a regular Si-O bond near the interface of amorphous SiO2 on amorphous InGaZnO4 (model 2), 0.8 Å into the amorphous SiO2 from interface 2, total charge 0, reaction: Si-O + H2O → Si-OH + H-O
functional: HISS
remark: one path at one site in one model; an end point may not be fully relaxed; not checked against measurements
initial-state energy on the reaction path, measured from the bare neutral site and isolated H₂O: -0.09 eV

O vacancy near the interface of SiO₂ on both polar faces of 4H-SiC, 5.2 Å into the amorphous SiO2 from interface 1, the Si face, (0001), of 4H-SiC against SiO2, total charge 0, reaction: Si-Si + H2O → Si-OH + H-Si
functional: r2SCAN
remark: one path at one site in one model; not checked against measurements
initial-state energy on the reaction path, measured from the bare neutral site and isolated H₂O: -0.13 eV
transition-state energy relative to the isolated neutral site and gas-phase H₂O: 1.12 eV
formation energy of the final state from the neutral site and gas-phase H₂O: -2.10 eV